Calculated properties

| crystal | system | method | remark | isotropic ¹⁷O hyperfine coupling [MHz] | principal ¹⁷O hyperfine value (smallest in size) [MHz] | principal ¹⁷O hyperfine value (middle in size) [MHz] | principal ¹⁷O hyperfine value (largest in size) [MHz] |
|---|---|---|---|---|---|---|---|
| amorphous In-Ga oxide (In:Ga = 1:2) | O atom (neighbours Ga at 1.90 Å (which has 4 O), In at 2.21 Å (5 O), In at 2.21 Å (6 O), In at 2.44 Å (4 O); 3.49 Å from the defect) at an O vacancy holding one H (charge 0; as H on metal; the missing O was bonded to 1 In and 2 Ga; nearest metals Ga at 1.7 Å, In at 2.1 Å, Ga at 2.4 Å, In at 3.0 Å and Ga at 3.6 Å) | LAK on r2SCAN geometries | not checked against measurements; a learned potential made the glass; it may ionize in a larger cell; this form is never the stable one in HSE06 | -121 | -107 | -107 | -148 |